Simulation summary

Calculations on TaMoRu₅Co (I4mm) with DFT-PBEsol yield an E_form of -0.1 eV atom⁻¹. With DFT-HSE06, we obtain for IrCo₅Ni (I4mm) (remark: doubtful: it includes the strain energy of another functional's geometry) an E_form of 0.0 eV atom⁻¹. With r2SCAN+D3(BJ), we obtain for LaPt₃Sb (I4mm) an E_form of -0.9 eV atom⁻¹. Calculations on MoVC2 (P-3m1) with r2SCAN-L (remark: doubtful: it includes the strain energy of another functional's geometry) yield an E_form of -0.2 eV atom⁻¹. Calculations on ZrTiV₂N₄ (R3̄m) with optB88-vdW (remark: doubtful: it includes the strain energy of another functional's geometry) yield an E_form of -1.6 eV atom⁻¹. With DFT-r2SCAN, we obtain for MoRuGe4 (P21/m) an E_form of -0.1 eV atom⁻¹. Calculations on Ti₄Mo₅ (Fmmm) with DFT-PBEsol yield an E_form of -0.1 eV atom⁻¹. With HSE06+D3(BJ), we obtain for Ti2I5Br (Amm2) (remark: doubtful: it includes the strain energy of another functional's geometry) an E_form of -1.3 eV atom⁻¹.